Calculated properties

Formula, Case, Functional, Remark, Result
product state of O-H* + Ru(cymene)(chd) → O-Ru(cymene)(chd·H)* on amorphous SiO₂ with 4.1 OH per nm², "reaction Ru(cymene)(chd·H)* + H2 → RuH(cymene)(chd·H)* + H* (with that H on an atom that held the fragment), 1.45 nm² cell, gas at 10 Pa", transition-state theory on rev-vdW-DF2//r2SCAN+rVV10, "not checked against measurements; a lower path may exist; a product has no bond to the surface, and might desorb; one patch of a glass that a learned potential made; other bonds change too; the precursor's own reaction is doubtful; the slab has a lower form", "log kb (base 10, backward reaction, s⁻¹) at 250 °C -1.0"
(110)-oriented Mo with a (2×1) superstructure of O in threefold hollows (one O per two surface Mo atoms), "reaction MoO2Cl2 → MoOCl2* + O*, 1.12 nm² cell, gas at 10 Pa", transition-state theory on r2SCAN+rVV10, this method missed its lab check on sticking probabilities; a bond of the adsorbed molecule is much longer than in the gas; a higher saddle may lie on the way; with estimated vibrations, log10 of the prefactor of the reaction from the adsorbed state in s⁻¹ at 250 °C 12.4; log10 of the rate constant from the adsorbed state in s⁻¹ at 250 °C 9.1
pristine TiC(100), "tetrakis(dimethylamido)hafnium adsorbed on a full inhibitor layer of butanethiol (bound by BuSH → C4H9S* + H*; 2.5 per nm²), less one molecule per cell,, 1.21 nm² cell", r2SCAN+rVV10, not checked against measurements; crowded by its periodic images, molecular adsorption energy (negative if bound) -2.03 eV
clean Cu(111), "bis(cyclopentadienyl)dimethylhafnium adsorbed on a full inhibitor layer of 3-hexyne (bound by hexyne → C6H9* + ½ H2; 2.7 per nm²), less one molecule per cell,, 1.48 nm² cell", transition-state theory on r2SCAN+rVV10, not checked against measurements; with estimated vibrations, activation energy of non-dissociative desorption at 250 °C (Arrhenius) 0.88 eV; log10 of the pre-exponential factor for molecular desorption in s⁻¹ at 250 °C 17.8; log10 of the rate coefficient for molecular desorption in s⁻¹ at 150 °C 7.3; log10 of the rate coefficient for molecular desorption in s⁻¹ at 250 °C 9.3; log10 of the rate coefficient for molecular desorption in s⁻¹ at 350 °C 10.7
"amorphous TiO₂ with 4.1 OH per nm², carrying the product of O-H* + MoOCl₄ → O-MoOCl₃* + HCl", "reaction MoOCl3* + H2 → MoHCl3(OH)*, 1.46 nm² cell, gas at 10 Pa", transition-state theory on ωB97M-V//r2SCAN+rVV10, "not checked against measurements; one patch of a glass that a learned potential made; the product can fall back, so it assumes a further step that takes 1 s; with estimated vibrations", "log10 of the net rate per site in s⁻¹ at 150 °C, ignoring competing reactions -18.9; log10 of the net rate per site in s⁻¹ at 250 °C, ignoring competing reactions -16.1; log10 of the net rate per site in s⁻¹ at 350 °C, ignoring competing reactions -15.1; log10 of the net rate per site in s⁻¹ at 450 °C, ignoring competing reactions -14.4"
amorphous HfO₂ with 6.7 OH per 100 Å² of surface, "reaction O-H* + Hf(NMe2)4 → O-Hf(NMe2)3* + HNMe2 (Hf(NMe2)4 = tetrakis(dimethylamido)hafnium) at a full inhibitor layer of (dimethylamino)dimethyl(3,3,3-trifluoropropyl)silane (bound by SiMe2(C2H4CF3)(NMe2) + H* → SiC5H10F3* + C2H7N; 1.7 per nm²), 1.19 nm² cell, gas at 10 Pa", transition-state theory on ωB97M-V//r2SCAN+rVV10, "not checked against measurements; a surface atom is drawn up, over an unknown barrier; from a constrained structure, not a true saddle; one patch of a glass that a learned potential made; the top may be a constrained point on the way into the layer; with estimated vibrations", "log10 of the net rate per site in s⁻¹ at 150 °C, ignoring competing reactions -9.3; log10 of the net rate per site in s⁻¹ at 250 °C, ignoring competing reactions -8.6; log10 of the net rate per site in s⁻¹ at 350 °C, ignoring competing reactions -8.2"
clean W(110), "reaction Y(MeCp)3 → C18H20Y* + H* (by C-H scission; Y(MeCp)3 = tris(methylcyclopentadienyl)yttrium) at a full inhibitor layer of (dimethylamino)trimethylsilane (bound by SiMe3(NMe2) → SiC5H14N* + ½ H2; 2.0 per nm²), 1.48 nm² cell", r2SCAN+rVV10, "the inhibitors move aside, over an unknown barrier", net Bader charge of the reacting C atom at the TS -0.20 e; net Bader charge of the reacting H atom at the TS -0.19 e
pristine TiN(100), "full inhibitor layer of (dimethylamino)dimethyl(3,3,3-trifluoropropyl)silane (bound by SiMe2(C2H4CF3)(NMe2) → SiC7H15NF3* + ½ H2), 1.78 nm² cell, 1.7 molecules per nm²", r2SCAN+rVV10, this method missed its lab check on layers' densities and losses; this layer may not form, layer-averaged reaction energy per molecule -1.11 eV